Simulation summary

Crystal  Space group  Case  Method  E_form of the lowest-energy stoichiometric antisite pair [eV]
La4AuTe3  Cmmm  -  r²SCAN  0.11
Ag2MgSiS4  Pc  elements: metals  HSE06  0.35
ScAl3  R-3m  -  r²SCAN  2.51
Zr3Sn4Sb2  C2  -  r²SCAN  -0.01
Cu2InBSe4  I-4  -  r²SCAN  0.68
MgPt2Si2  C2/m  -  r²SCAN  1.97
Zr2SbN2  P6_3/mmc  elements: metals  r²SCAN  5.95
NiAl2  Fm-3m  elements: metals  r²SCAN  2.48
Mn4Fe2Ga3  I4/mmm  elements: metals  r²SCAN  0.05
lautite (CuAsS)  Pnma  -  r²SCAN  1.96
C16 Zr2Ni  -  -  r²SCAN  1.93
CaFe4B4  P42/n  -  r²SCAN  3.12